DFT results

- α-alumina, Ti_Al-Si_Al pair: DFT-HSE06 binding energy (positive if they attract) (Si_Al(+1) + Ti_Al(+1) → Si_Al–Ti_Al(+2)) -0.36 eV, binding energy (positive if they attract) (Si_Al(+1) + Ti_Al(0) → Si_Al–Ti_Al(+1)) 0.12 eV, binding energy (positive if they attract) (Si_Al(+1) + Ti_Al(-1) → Si_Al–Ti_Al(0)) 0.56 eV, binding energy (positive if they attract) (Si_Al(0) + Ti_Al(-1) → Si_Al–Ti_Al(-1)) 1.07 eV, binding energy (positive if they attract) (Si_Al(-1) + Ti_Al(-1) → Si_Al–Ti_Al(-2)) 0.22 eV
- anatase titanium dioxide in I4₁/amd, Hᵢ-V_O pair: DFT-HSE06 (remark: the atom fills the vacancy) binding energy (positive if they attract) (v_O(+2) + H_i(+1) + 2 e⁻ → v_O–H_i(+1)) 0.80 eV